DFT results

| Crystal | System | Method | Remark | Result |
|---|---|---|---|---|
| c-BAs | Si_B center, charge +1, atom: B with 4 As at 2.06 to 2.07 Å, 3.4 Å from the defect | HSE06 ΔSCF on r2SCAN geometries | such values missed their lab check, which had only other elements | core-level B 1s binding-energy shift (relative to the perfect crystal) 0.47 eV |
| amorphous In-Ga mixed oxide with a molar In-to-Ga ratio of 1:5 | O atom (bonded to 3 Ga; 2.62 Å from the defect) at an O vacancy holding one H (charge +1; as H on metal; the missing O was bonded to 3 Ga; nearest metals Ga at 1.9 Å, Ga at 2.1 Å, Ga at 2.3 Å, In at 3.0 Å and Ga at 3.4 Å) | r²SCAN | such values missed their lab check; a learned potential made the glass | quadrupole coupling C_Q of ¹⁷O 6.83 MHz; field-gradient asymmetry η 0.33 |